Calculated properties

Within optB88-vdW//rev-vdW-DF2, the reaction Ru(hfac)2(CO)2* → Ru(CF3C(O)CC(CF3)O)(hfac)(CO)2* + H* on Ru(0001) precovered with 23.9 B per nm² (1.59 nm² cell, hfac: hexafluoroacetylacetonate) (remark: the same calculation in rev-vdW-DF2 missed its lab check on clean surfaces' barriers; the barrier may be too high, as the path starts above the reactants' lowest state; the search may have missed a lower arrangement of the layer; the clean surface was searched harder than the layer) is found to have a ΔE_a,app (covered − clean), with gas-phase reference states of 2.23 eV.